DFT results

When outward diffusion of H at the TiN(100) surface (the most weakly bound atom of an adsorbed layer of 9.8 H atoms/nm² (7 per cell), with the others left on the surface, from its most stable site up to 2.15 Å deep to that on the surface) is calculated with BEEF-vdW on rescaled rev-vdW-DF2 geometries (remark: not checked against measurements; metastable, as a structure with two adatoms bonded lies lower; the saddle leads to a state with another adatom moved; not the effective barrier, as the route passes a lower minimum that would trap the atom), the energy of the saddle point relative to the starting site, without zero-point energy is 0.91 eV.